EuBe2Si2O7 (space group Pmn21) by PBE+U => magnetic moment 0.58 μ_B/atom
Mn₂Na₇RbO₆ (space group C2/m) by PBE+U => magnetic moment 0.00 μ_B/atom
HfNbTi2O8 (space group C2/m) by GGA-PBEsol => magnetic moment 0.06 μ_B/atom
nickel(II) fluoride, sheet by HSE => magnetic moment 0.67 μ_B/atom
Pt₅CoFe₄ (space group P4/mmm) by LDA => magnetic moment 1.46 μ_B/atom
MnTi₂Ag₆F₁₈ (space group P3̄m1) by r²SCAN => magnetic moment 0.11 μ_B/atom
AlMn₆Si (space group Pm3̄) by GGA-PBE (remark: doubtful) => magnetic moment 0.36 μ_B/atom
manganese niobate (space group P4₂/mnm), uniaxial strain ε = -0.8% along [110] by GGA-PBEsol => magnetic moment 0.56 μ_B/atom